Computed values

With r²SCAN+rVV10 shifted to the HSE06 gap, we obtain for Sn2SeS3 (P-1) a refractive index at long wavelengths of 2.68, an electronic permittivity of 7.17, a refractive index at 589 nm of 2.91, a birefringence at long wavelengths of 0.157, a birefringence at 589 nm of 0.186 and an onset of direct absorption at 1 per μm of 2.21 eV. With r²SCAN shifted to the HSE06 gap, we obtain for KCuRe2O8 (P-3) a refractive index at long wavelengths of 2.16, an electronic permittivity of 4.67, a refractive index at 589 nm of 2.43, a birefringence at long wavelengths of 0.148, a birefringence at 589 nm of 0.280 and an onset of direct absorption at 1 per μm of 2.55 eV. With r²SCAN shifted to the HSE06 gap, we obtain for tetragonal Sm2Fe2O3Se2 (I4/mmm, No. 139) a refractive index at long wavelengths of 2.34, an electronic permittivity of 5.49, a refractive index at 589 nm of 2.44, a birefringence at long wavelengths of 0.167, a birefringence at 589 nm of 0.215 and a Abbe number of 17. With r²SCAN+U shifted to the HSE06 gap, we obtain for monoclinic MnSbPoO6 (Cc, No. 9) a refractive index at long wavelengths of 2.26, an electronic permittivity of 5.11, a refractive index at 589 nm of 2.39, a birefringence at long wavelengths of 0.057, a birefringence at 589 nm of 0.081 and an onset of direct absorption at 1 per μm of 2.70 eV. Calculations on trigonal La2H2ICl3 (P3m1, No. 156) with r²SCAN shifted to the HSE06 gap + spin-orbit coupling yield a refractive index at long wavelengths of 2.01, an electronic permittivity of 4.04, a refractive index at 589 nm of 2.07, a birefringence at long wavelengths of 0.096, a birefringence at 589 nm of 0.108 and a Abbe number of 25. With r²SCAN+rVV10 shifted to the HSE06 gap, we obtain for monoclinic TlPuBr4 (C2/m, No. 12) a refractive index at long wavelengths of 1.89, an electronic permittivity of 3.59, a refractive index at 589 nm of 1.94, a birefringence at long wavelengths of 0.092, a birefringence at 589 nm of 0.100 and a Abbe number of 28. Calculations on C14H12MnN2O4S (P-1) with r²SCAN+rVV10 shifted to the HSE06 gap yield a refractive index at long wavelengths of 1.79, an electronic permittivity of 3.19, a refractive index at 589 nm of 1.83, a birefringence at long wavelengths of 0.332, a birefringence at 589 nm of 0.375 and a Abbe number of 24. With r²SCAN shifted to the HSE06 gap, we obtain for monoclinic K2Li2US4 (C2/m, No. 12) a refractive index at long wavelengths of 2.01, an electronic permittivity of 4.05, a refractive index at 589 nm of 2.09, a birefringence at long wavelengths of 0.164, a birefringence at 589 nm of 0.229 and a Abbe number of 15.